First-principles data

Crystal & Space group & Theory & Result \\
\hline
CuCrTe$_4$ & P2/m & r2SCAN+rVV10 & total DOS at the Fermi energy calculated with SOC 0.28 per eV per atom \\
Hf5Ga2Sb & I4/mcm & r²SCAN & total DOS at the Fermi energy calculated with SOC 0.88 per eV per atom \\
Ti4ZnBi & Cmmm & r²SCAN & total DOS at the Fermi energy calculated with SOC 0.50 per eV per atom \\
SrCu$_4$Au$_3$O$_{12}$ & Im$\bar{3}$ & r²SCAN & total DOS at the Fermi energy calculated with SOC 0.52 per eV per atom \\
YMgPtAu & F$\bar{4}$3m & r²SCAN & total DOS at the Fermi energy calculated with SOC 0.41 per eV per atom \\
Ti5FeIr4 & P4/mmm & r²SCAN & total DOS at the Fermi energy calculated with SOC 0.76 per eV per atom; E$_{coh}$ (SOC) 6.14 eV atom⁻¹ \\
MgIn$_4$Bi & Cmcm & r²SCAN & total DOS at the Fermi energy calculated with SOC 0.49 per eV per atom \\
YAgAu3 & P21/m & r²SCAN & total DOS at the Fermi energy calculated with SOC 0.32 per eV per atom \\
Hf$_3$Cu$_2$Au & P4mm & r²SCAN & total DOS at the Fermi energy calculated with SOC 0.71 per eV per atom \\
MgRu$_4$Sn$_6$ & I$\bar{4}$2m & r²SCAN & total DOS at the Fermi energy calculated with SOC 0.48 per eV per atom \\
CsH2Te & Cmcm & r2SCAN+rVV10 & total DOS at the Fermi energy calculated with SOC 0.09 per eV per atom \\
Ca$_2$Ir$_5$InSi$_2$ & P4/mbm & r²SCAN & total DOS at the Fermi energy calculated with SOC 0.32 per eV per atom \\
Ta2Ni9Cu & P4/mmm & r²SCAN & total DOS at the Fermi energy calculated with SOC 0.45 per eV per atom; E$_{coh}$ (SOC) 5.22 eV atom⁻¹ \\
TmCuSb$_2$ & P4/nmm & r²SCAN & total DOS at the Fermi energy calculated with SOC 0.31 per eV per atom \\
NiIrCu$_{14}$ & Amm2 & r²SCAN & total DOS at the Fermi energy calculated with SOC 0.47 per eV per atom; E$_{coh}$ (SOC) 4.06 eV atom⁻¹ \\
Ca$_3$SbP & Pmma & r2SCAN+rVV10 & total DOS at the Fermi energy calculated with SOC 0.02 per eV per atom \\